Crystal; Space group; System; Theory; Result; expt.
rock-salt ZnO; #225; -; LDA; calculated lowest direct bandgap 2.734 eV; ZnO (P63mc): band gap 3.2 eV (bulk)
rock-salt CdSe; -; initial structure: Pnma; r²SCAN+D4; heat of formation -0.7 eV per atom; CdSe (hexagonal, P63mc): formation enthalpy -136 kJ/mol